{"formula": "low-density amorphous SiO2", "case": "one HCl molecule, at one cell's bottleneck, in a ring of 9 Si and 9 O atoms, centred 2.72 Å from the nearest atom of the undisturbed glass, closest contact H to O 2.71 Å", "xc": "r²SCAN on r²SCAN+rVV10 geometries", "remark": "not checked against measurements; the glass is a bond-switching model; the top is approximate, as no saddle converged", "overall permeation barrier along the optimal minimum-energy path (MEP) through the glass, referenced to the isolated gas species [eV]": 0.09, "diffusion energy barrier ΔE_diff (top of the easiest pathway through the glass, with the lowest-energy site as zero) [eV]": 0.27}
{"formula": "carbon-doped oxide (SiCOH) with two CH3 for every three Si (amorphous Si27C18O45H54 model)", "case": "one H2 molecule, at one cell's bottleneck, in a ring of 13 Si and 13 O atoms, centred 1.39 Å from the nearest atom of the undisturbed glass, closest contact H to H 2.20 Å", "xc": "r²SCAN on r²SCAN+rVV10 geometries", "remark": "not checked against measurements; the glass is a bond-switching model", "overall permeation barrier along the optimal minimum-energy path (MEP) through the glass, referenced to the isolated gas species [eV]": 0.25, "diffusion energy barrier ΔE_diff (top of the easiest pathway through the glass, with the lowest-energy site as zero) [eV]": 0.32}